First-principles data

When Ge2SiP4 (001) [I-42m] is calculated with r2SCAN, the ionisation energy is 5.5 eV.

When Pt3W [C2/m] (elements: metals) is calculated with r2SCAN, the energy cost of the most favourable interchange of two atoms of different species is -0.04 eV.

When BaIr4Sn2Sb10 [C2/m] is calculated with HSE06, the theoretical energy band gap is 0.2 eV.

As measured, ZrO2 (ZrO2 type, 7-coordinated, P21/c) has a bulk modulus of 210 GPa. We ran r2SCAN on zirconia [Pnma] and found that its B0 is 83 GPa.

When Al7LiO2N6 [P-3m1] is calculated with r2SCAN, the Wulff shape elongation is 1, the Wulff shape flatness is 2.38, the Wulff area fraction of the main facet family is 56 %, the weighted surface energy γ̄ (Wulff shape) is 1.53 J m⁻², the formation energy of a 5-nanometer particle is -1.706 eV/atom and the particle sphericity from the Wulff construction is 0.79.

We ran HSE06 on Cu2FeInSe4 [I-42m] and found that its theoretical minimum direct energy gap is 1.22 eV.

When Ag20Bi3PdF32 [I-42m] is calculated with r2SCAN (remark: the magnetic order is undecided), the largest site-resolved magnetic moment is 1.65 Bohr magnetons, the volume magnetization μ0M is 0.04 T and the energy change from FM to the most stable non-FM ordering is 0.0 meV per magnetic atom.

Experiment gives AgSbTe2 (Fm-3m) a density of 7.12 g/cm³ (X-ray density). We ran r²SCAN+rVV10 on AgSbTe2 [P4/mmm] and found that its mass density is 7.26 g/cm3, its decomposition energy (negative if stable) is 67 meV/atom, its cohesion energy is 2.79 eV/atom and its DOS(EF) is 0.35 per eV per atom.